How well do first-principles methods describe IrSi3 (P63/mmc)?

Density. Calculations give 7.66 g/cm³ with DFT (r2SCAN). In the lab it is 8.45 g/cm³ (hexagonal, AsNa3 type).